Simulation summary

| Crystal | Space group | Case | Theory | γ_avg [J/m²] | Half the trace of the mean surface stress tensor (tensile positive) [N/m] |
|---|---|---|---|---|---|
| Zr8Sn | I4/mmm | (101) surface, ending in Zr2Sn over 3 Zr and, on the other side, ending in 3 Zr over 3 Zr | r2SCAN meta-GGA | 1.75 | 1.6 |